Task: estimate the r2SCAN+rVV10 result for Pm-3m BaZrO3(100) on I4/mmm Ba2ZrO4(001).
Answer: work of separation 2.77 J/m², shortest distance across 2.10 Å and interface dipole 1.55 eV

Task: estimate the r2SCAN with HSE06 band edges result for amorphous alumina covered by Sr3Ir (remark: a learned potential made the glass; doubtful).
Answer: hole barrier 5.11 eV

Q: What does r2SCAN+rVV10 with HSE06 band edges give for the orthorhombic calcium titanate (010)/tetragonal strontium molybdate (001) interface?
A: The valence offset (film less substrate) is 1.46 eV and the conduction offset (film less substrate) is 0.207 eV.

Q: What does r2SCAN+rVV10 with HSE06 band edges give for a film of monoclinic zirconium tritelluride (001) on cubic sodium chloride (100) (remark: this method failed a lab check: a barrier's change between two metals on one substrate)?
A: The electron barrier is 4.11 eV and the hole barrier is 2.57 eV.